{"formula": "TiIn", "sg": "P4/mmm", "xc": "DFT-LDA", "volume per atom [Å³ per atom]": 17.8}